Formula  System  Theory  Remark  Result
a-In–Ga–Zn–O with cation ratio In:Ga:Zn = 2:1:1  In atom (bonded to 4 O and 1 H; to 5 O without the defect; 2.17 Å from the defect) at an O vacancy holding one H (charge +1; as H on metal; the missing O was bonded to 3 In and 1 Zn; nearest metals Zn at 1.9 Å, In at 2.2 Å, In at 2.4 Å, In at 2.6 Å and In at 3.5 Å)  LAK on r2SCAN geometries  such values missed their lab check, which had only other elements; a learned potential made the glass  ¹¹⁵In nuclear quadrupole coupling constant (C_Q) 396 MHz
a-In–Ga–Zn–O with cation ratio In:Ga:Zn = 2:1:3  In atom (bonded to 6 O at 2.08 to 2.41 Å), defect-free, melt-quenched sample 1  DFT-r2SCAN  such values missed their lab check, which had only other elements; a learned potential made the glass  ¹¹⁵In nuclear quadrupole coupling constant (C_Q) -257 MHz; quadrupolar asymmetry 0.61
a-In–Ga–Zn–O with cation ratio In:Ga:Zn = 2:3:1  In atom (bonded to 5 O and 1 H; to 6 O without the defect; 1.93 Å from the defect) at an O vacancy holding one H (charge -1; as H on metal; the missing O was bonded to 1 In and 2 Ga; nearest metals Ga at 2.0 Å, In at 2.1 Å, Ga at 2.2 Å, Ga at 2.6 Å and Ga at 3.4 Å)  HSE06 on r2SCAN geometries  such values missed their lab check, which had only other elements; a learned potential made the glass; it may ionize in a larger cell; metals trap two of the electrons, and in HSE06 such forms are almost never as stable as charge +1  ¹¹⁵In nuclear quadrupole coupling constant (C_Q) 183 MHz
a-In–Ga–Zn–O with cation ratio In:Ga:Zn = 4:2:3  In atom (bonded to 5 O; 3.09 Å from the defect) at interstitial H (charge -1; as a hydroxyl; nearest metals Ga at 2.2 Å, Zn at 2.2 Å, Ga at 2.5 Å, Zn at 2.6 Å and In at 3.1 Å)  DFT-r2SCAN  such values missed their lab check, which had only other elements; a learned potential made the glass; metals trap two of the electrons, and in HSE06 such forms are almost never as stable as charge +1; includes a lasting rearrangement of the glass  ¹¹⁵In nuclear quadrupole coupling constant (C_Q) 226 MHz; quadrupolar asymmetry 0.22
a-InGaZnO4 cooled at a rate of 3 × 10¹² K/s  In atom (bonded to 6 O; 2.96 Å from the defect) at interstitial H (charge -1; as a hydroxyl; nearest metals Ga at 2.3 Å, Zn at 2.5 Å, Zn at 2.6 Å, In at 3.0 Å and Zn at 3.1 Å)  DFT-r2SCAN  such values missed their lab check, which had only other elements; a learned potential made the glass; it may ionize in a larger cell; metals trap two of the electrons, and in HSE06 such forms are almost never as stable as charge +1  ¹¹⁵In nuclear quadrupole coupling constant (C_Q) -246 MHz; quadrupolar asymmetry 0.57
amorphous In-Zn oxide (In:Zn = 1:2)  In atom (bonded to 6 O; 2.91 Å from the defect) at interstitial H (charge -1; as a hydroxyl; nearest metals Zn at 2.5 Å, Zn at 2.5 Å, Zn at 2.7 Å, In at 2.9 Å and Zn at 3.1 Å)  HSE06 on r2SCAN geometries  such values missed their lab check, which had only other elements; a learned potential made the glass; it may ionize in a larger cell; metals trap two of the electrons, and in HSE06 such forms are almost never as stable as charge +1; includes a lasting rearrangement of the glass  ¹¹⁵In nuclear quadrupole coupling constant (C_Q) 264 MHz
In2O3 (amorphous)  In atom (bonded to 5 O; 3.48 Å from the defect) at an O vacancy holding two H (charge 0; as two H on metals; the missing O was bonded to 4 In; nearest metals In at 2.0 Å, In at 2.1 Å, In at 2.9 Å, In at 3.2 Å and In at 3.6 Å)  HSE06 on r2SCAN geometries  such values missed their lab check, which had only other elements; a learned potential made the glass; the structure isn't a minimum in HSE06  ¹¹⁵In nuclear quadrupole coupling constant (C_Q) -156 MHz
a-In–Ga–Zn–O with cation ratio In:Ga:Zn = 2:2:1  In atom (with a share of the trapped electrons; neighbours O at 2.15, 2.17 and 2.36 Å; nearest metal Ga at 2.69 Å; 3.96 Å from the defect) at interstitial H (charge -1; as a hydroxyl; nearest metals Zn at 2.5 Å, Ga at 2.5 Å, In at 2.7 Å, Ga at 2.8 Å and Ga at 2.8 Å)  DFT-r2SCAN  such values missed their lab check, which had only other elements; a learned potential made the glass; metals trap two of the electrons, and in HSE06 such forms are almost never as stable as charge +1; the sign means little, as η is near 1  ¹¹⁵In nuclear quadrupole coupling constant (C_Q) 366 MHz; quadrupolar asymmetry 0.90
amorphous In-Ga oxide (In:Ga = 3:1)  In atom (bonded to 5 O; 2.45 Å from the defect) at interstitial H (charge +1; as a hydroxyl; nearest metals In at 2.5 Å, In at 2.6 Å, In at 2.8 Å, In at 2.9 Å and In at 2.9 Å)  HSE06 on r2SCAN geometries  such values missed their lab check, which had only other elements; a learned potential made the glass  ¹¹⁵In nuclear quadrupole coupling constant (C_Q) -276 MHz
a-In–Ga–Zn–O with cation ratio In:Ga:Zn = 5:1:3  In atom (bonded to 6 O at 2.09 to 2.47 Å), defect-free, melt-quenched sample 2  LAK on r2SCAN geometries  such values missed their lab check, which had only other elements; a learned potential made the glass  ¹¹⁵In nuclear quadrupole coupling constant (C_Q) -176 MHz
a-In–Ga–Zn–O with cation ratio In:Ga:Zn = 1:2:1  In atom (bonded to 5 O; to 4 O without the defect; 3.36 Å from the defect) at interstitial H (charge -1; as H on metal; nearest metals In at 1.8 Å, In at 2.6 Å, In at 3.2 Å, In at 3.4 Å and Ga at 3.4 Å)  HSE06 on r2SCAN geometries  such values missed their lab check, which had only other elements; a learned potential made the glass; usually not the lowest form at this charge  ¹¹⁵In nuclear quadrupole coupling constant (C_Q) -348 MHz
In-Ga-O in the amorphous phase (In:Ga at. ratio 2:1)  In atom (bonded to 6 O at 2.12 to 2.45 Å), defect-free, melt-quenched sample 1  HSE06 on r2SCAN geometries  such values missed their lab check, which had only other elements; a learned potential made the glass  ¹¹⁵In nuclear quadrupole coupling constant (C_Q) 263 MHz
amorphous In-Ga oxide (In:Ga = 1:2)  In atom (bonded to 5 O; 3.50 Å from the defect) at an O vacancy holding two H (charge +2; as one H on metal and a hydroxyl; the missing O was bonded to 1 In and 2 Ga; nearest metals Ga at 1.8 Å, In at 2.1 Å, Ga at 2.2 Å, In at 3.3 Å and Ga at 3.6 Å)  LAK on r2SCAN geometries  such values missed their lab check, which had only other elements; a learned potential made the glass; the structure isn't a minimum in HSE06  ¹¹⁵In nuclear quadrupole coupling constant (C_Q) -155 MHz
a-In–Ga–Zn–O with cation ratio In:Ga:Zn = 4:1:1  In atom (bonded to 5 O; to 6 O without the defect; 2.81 Å from the defect) at interstitial H (charge +1; as a hydroxyl; nearest metals In at 2.4 Å, In at 2.8 Å, In at 2.8 Å, In at 2.9 Å and Ga at 3.0 Å)  LAK on r2SCAN geometries  such values missed their lab check, which had only other elements; a learned potential made the glass  ¹¹⁵In nuclear quadrupole coupling constant (C_Q) 357 MHz
amorphous In-Ga-Zn oxide (In:Ga:Zn = 10:1:1)  In atom (bonded to 5 O; 3.27 Å from the defect) at interstitial H (charge -1; as H on metal; nearest metals In at 1.8 Å, In at 2.0 Å, Ga at 3.2 Å, In at 3.3 Å and Zn at 3.5 Å)  DFT-r2SCAN  such values missed their lab check, which had only other elements; a learned potential made the glass; usually not the lowest form at this charge  ¹¹⁵In nuclear quadrupole coupling constant (C_Q) 189 MHz; quadrupolar asymmetry 0.70
In-Zn-O in the amorphous phase (In:Zn at. ratio 1:1)  In atom (bonded to 5 O at 2.08 to 2.21 Å), defect-free, melt-quenched sample 1  LAK on r2SCAN geometries  such values missed their lab check, which had only other elements; a learned potential made the glass  ¹¹⁵In nuclear quadrupole coupling constant (C_Q) 337 MHz